First-principles data

Pb₃S₂Se₂Sn (C2/m)
functional: HISS
energy of mixing from Pb3SnS4 and Pb3SnSe4 in the C2/m structure: 8.053 meV/atom